| Formula | Case | Functional | d_avg(Ba–C) [Å] | d_avg(Ba–N) [Å] | Minimum intermolecular C–H distance [Å] | Intermolecular d_min(H···H) [Å] | Intermolecular d_min(C···C) [Å] |
|---|---|---|---|---|---|---|---|
| solid Ba(C13H22N)2 (C13H22N has SMILES Cc1c(C)c(CCN(C)C)[c-](C)c1C) | molecular crystal, space group R-3c, 6 formula units per primitive cell | rev-vdW-DF2 | 2.982 | 2.893 | 2.71 | 2.29 | 3.43 |